Computed values

[DFT-r2SCAN] ZnCuSrF7 (P21/c): density = 4.76 g/cm³, energy above competing phases = -27 meV/atom, cohesive energy = 4.07 eV/atom
[r2SCAN+U+rVV10] TiCoYI7 (P-3): volume = 36.2 Å³/atom